KCo3O6 (space group C2/m) was studied in r2SCAN, where its calculated density equals 4.03 g/cm3 and its energy of cohesion equals 4.59 eV atom⁻¹.
SrAu<sub>2</sub>F<sub>8</sub> (space group I422) was studied in r2SCAN, where its atomic volume equals 17 Å³ per atom.
Fe2GeSe5 (space group C2) was studied in BEEF-vdW, where its calculated density equals 4.52 g/cm3.
Within r2SCAN, Ac3NS3 (space group R3c) is found to have an atomic volume of 27 Å³ per atom.
Within r2SCAN+U, 3R-AgFeO<sub>2</sub> is found to have a heat of formation of -1.2 eV atom⁻¹.
Within r2SCAN, BaAg<sub>2</sub>ZrS<sub>4</sub> (space group I222) is found to have an atomic volume of 25 Å³ per atom.
Within r2SCAN+rVV10, Rb3VO4 (space group I-42m) is found to have a heat of formation of -2.3 eV atom⁻¹.
Within r2SCAN, KNiSnO<sub>4</sub> (space group C2) is found to have a theoretical direct band gap of 0.84 eV.
Within r2SCAN+U, CsCo<sub>2</sub>F<sub>7</sub> (space group I4/mcm) is found to have a heat of formation of -2.4 eV atom⁻¹.
Within PBE, La2HfN3F (space group P4/nmm) is found to have a net spin moment of 0.0 μB/atom.
Rb<sub>3</sub>MoBr<sub>6</sub> (space group R-3c) was studied in r2SCAN+rVV10, where its largest atom-resolved magnetic moment equals 2.20 μB, its saturation magnetisation μ_0M_s equals 0.00 T and its E(lowest non-FM order) − E(FM) equals -2 meV per magnetic atom.
Within r2SCAN+rVV10, Cs<sub>2</sub>AgAu (space group Fm-3m) is found to have a calculated density of 6.14 g/cm3 and an energy of cohesion of 2.22 eV atom⁻¹.